Simulation summary

We ran r2SCAN on the (100) facet of Ge and found that its surface energy is 1.10 J/m2. Measurements on Ge (Fd-3m) find a surface energy of 1.06 J/m² ({111} implied).